First-principles data

r²SCAN with semicore states run on reduced-density amorphous InGaZnO4 (ρ = 4.75 g cm⁻³), O atom (bonded to 3 Zn at 1.85 to 1.91 Å), pristine structure from quench run 7 (remark: such values missed their lab check; a learned potential made the glass) finished: ¹⁷O NMR quadrupolar coupling parameter C_Q = 4.16 MHz